First-principles data

- tetragonal SrZnPd2Ga (I-4m2): DFT (r2SCAN) electrical resistivity at 300 K 14.8 μΩ·cm